Simulation summary

ordered NbAs0.25P0.75 (P1) by AM05 (remark: doubtful: it includes the strain energy of another functional's geometry) => energy relative to the C2 order -3.262 meV/atom